Calculated properties

compound; space group; case; functional; result
RuLaSi2; P2_1/m; V_Si[0]; r2SCAN meta-GGA; change of the net moment by a vacancy 0.00 μB
HgTlAs3S6; P2_1/c; -; r2SCAN+rVV10; magnetic moment 0.00 μB per atom
TiScSb; P4/nmm; -; r2SCAN+rVV10; "shear modulus 49 GPa; Young's modulus 126 GPa"
Ni2Hf2Mg3; Cmmm; -; r2SCAN meta-GGA; volume 18.8 Å³ per atom
Sc7LuLa8O24; P-1; -; HSE06 hybrid DFT; magnetic moment 0.00 μB per atom
CuV2O6; P-1; -; r2SCAN meta-GGA; "shear modulus 30 GPa; Young's modulus 72 GPa"
GaCdAgTe3; C222_1; -; HSE06 hybrid DFT; theoretical least direct gap 1.28 eV
Ag6TcF12; R-3; (0001) surface; the study of adsorption in HSE06 (starting from r2SCAN's structures); adsorption energy of CO by HSE06 -0.48 eV